Au₄Ag₄Ca₃ (Immm) | DFT (r2SCAN) | energy of formation: -0.47 eV per atom
Al₂CuPt₂FeTi₂ (P-4m2) | DFT (r2SCAN) | energy of formation: -0.77 eV per atom
PdRu₅Ta₆ (Immm) | DFT (r2SCAN) | energy of formation: -0.32 eV per atom
Sn₂AlSc₆ (P-62m) | DFT (r2SCAN) | energy of formation: -0.54 eV per atom
MgRb₂CsCl₅ (Immm) | r²SCAN+rVV10 | energy of formation: -2.31 eV per atom
BiIn₂IrLa (P4/mmm) | r²SCAN+rVV10 | energy of formation: -0.54 eV per atom
Al₄Ag₄Ba₃ (I-43m) | DFT (r2SCAN) | energy of formation: -0.24 eV per atom
Cs4NaAg3F12 (I4/mmm) | DFT (r2SCAN) | energy of formation: -2.23 eV per atom
ZrHSeCl (R3m) | r²SCAN+rVV10 | energy of formation: -1.50 eV per atom
SnAlY₂ (P2₁/m) | DFT (r2SCAN) | energy of formation: -0.71 eV per atom
RuFe₂Ta (F-43m) | DFT (r2SCAN) | energy of formation: -0.15 eV per atom
K4Pu3ZrTe8 (R-3m) | r²SCAN+rVV10 | energy of formation: -1.38 eV per atom
CuIr₃Y₂P₄ (P-4m2) | DFT (r2SCAN) | energy of formation: -1.00 eV per atom
C12H13F3N2O4 (P21) | r²SCAN+rVV10 | energy of formation: -0.49 eV per atom
C₃₄H₂₀CaO₈ (P-1) | r²SCAN+rVV10 | energy of formation: -0.32 eV per atom
SrMn2O4 (Pmmn) | r²SCAN+U | energy of formation: -2.40 eV per atom
Cr2P4O13 (P21/c) | r²SCAN+U | energy of formation: -2.44 eV per atom
TiUKTe₅ (Pmma) | r²SCAN+rVV10 | energy of formation: -0.96 eV per atom
LaRhGe (I41md) | DFT (r2SCAN) | energy of formation: -0.96 eV per atom
TlHP₂O₇ (P2₁/c) | DFT (r2SCAN) | energy of formation: -1.83 eV per atom
NiIBr₄ (C2/c) | r²SCAN+U+rVV10 | energy of formation: -0.24 eV per atom
Ag(C₂H₆N₂S)(CN) (P-1) | r²SCAN+rVV10 | energy of formation: -0.07 eV per atom
UAg₂Tl₂Se₄ (C2/m) | r²SCAN+rVV10 | energy of formation: -0.76 eV per atom
AlZn₇Ca₂ (P-4m2) | DFT (r2SCAN) | energy of formation: -0.27 eV per atom
VTi₄N₄ (I4/m) | DFT (r2SCAN) | energy of formation: -1.72 eV per atom
AgPtMg₂ (Fm-3m) | DFT (r2SCAN) | energy of formation: -0.58 eV per atom
MnBPO₆H₂ (P3₁21) | r²SCAN+U | energy of formation: -2.15 eV per atom
MnTiSb (P4/nmm) | DFT (r2SCAN) | energy of formation: -0.40 eV per atom
AuSbS (P2₁3) | DFT (r2SCAN) | energy of formation: -0.08 eV per atom
Y4Ru2Rh (R-3m) | DFT (r2SCAN) | energy of formation: -0.42 eV per atom
ZnNdCsTe₃ (Cmcm) | r²SCAN+rVV10 | energy of formation: -1.31 eV per atom
Mn₂GeS₄ (Fd-3m) | DFT (r2SCAN) | energy of formation: -0.74 eV per atom